DFT results

We ran ωB97M-V/SMD//B3LYP-D4 on aqueous-phase Si–C scission by OH⁻ in the Si(OH)₃-CH₂SiH₃ cluster model of SiC or SiCO (associative attack at 1 molar etchant, with 3 more water molecules included explicitly) (remark: this method missed its lab check) and found that its gas-phase electronic contribution to ΔG‡ at 25 °C is 57.0 kJ/mol, its implicit-solvent correction to the activation free energy at 25 °C is 43.8 kJ/mol, its ZPE correction to the activation free energy at 25 °C is -4.8 kJ/mol, its thermal enthalpy correction to ΔG‡ (excluding ZPE) at 25 °C is -0.3 kJ/mol and its −TΔ‡S (25 °C) is 0.8 kJ/mol.